Calculated properties

In2GaAsSb2 (space group Imm2), (010)-oriented surface, 5.7 Å film | r2SCAN (remark: doubtful) | density of states N(E) averaged over approximately E_F ± 0.2 eV: 0.572 states/eV per atom
beta-MoGe2 (space group I4/mmm), under +1% of biaxial strain in the (001) plane | PBEsol | unit-cell parameter a: 3.332 Å | lattice parameter c: 8.150 Å; vs expt.: unstrained MoGe2 (β, I4/mmm): a = 3.313, c = 8.195 Å (X-ray diffraction)